First-principles data

When an ordered monolayer of the thiol C6HF5S (R-SH → RS* + ½ H2, R = pentafluorophenyl) on clean Al(111) (surface density 2.9 molecules per nm², 1 in each cell) is calculated with rev-vdW-DF2 (remark: not checked against measurements), the work function of the uncoated surface is 4.22 eV.